Calculated properties

According to PBE, MoSi2-type PdTi2 (I4/mmm) has a modulus of rigidity (G) of 62 GPa and a modulus of elasticity of 162 GPa. At the r²SCAN level, Zr4CoN4 (P4/nmm) shows a volume per atom of 12 Å^3/atom.